Simulation summary

| Formula | Space group | Method | Average on-site plus induced spin moment μ$_s$ per Co [μ_B] |
|---|---|---|---|
| monoclinic Cl4 Co1 K2 | P2$_1$/m, monoclinic | r²SCAN+U+rVV10 | 3 |